{"formula": "chemisorbed O on 1 ML Pd/Au(111) after dosing 30 L of O₂ at 400 K", "xc": "PET-MAD (a learned potential)", "chemisorption energy of the last oxygen atoms added [eV]": -1.42, "integral adsorption energy per O atom [eV]": -1.98}
{"formula": "lithium diffusion via the O–Si⁴⁺–O path around site 28 (∠Si–O–Si = 153° and 134°) in model B of the -1.5%-strained Si(001)/SiO₂ interface", "xc": "PET-MAD (a learned potential)", "formation energy E_f relative to the atom in bulk crystalline Si [eV]": -1.22, "hop reaction energy (E_FS − E_IS) [eV]": -0.146}
{"formula": "Ga_i in the a-Ti₀.₅₀Si₀.₅₀ layer of a contact to Si (site 2, coordination 2 Ti + 5 Si, sample 25)", "xc": "r2SCAN (VASP, relaxed)", "impurity segregation energy from the bulk [eV]": -0.604, "Φ_Bn shift [eV]": 0.140, "volume expansion caused by the dopant [Å³]": 8.74}
{"formula": "S for Ge in the film (site 1, with 1 Ti, 3 Ge and 1 Si as neighbours) at a contact of amorphous Ti0.50(Si,Ge)0.50 on Si0.5Ge0.5, sample 1", "xc": "r2SCAN (VASP, relaxed)", "impurity segregation energy from the bulk [eV]": -1.53, "Φ_Bn shift [eV]": 0.0536, "volume expansion caused by the dopant [Å³]": 6.47}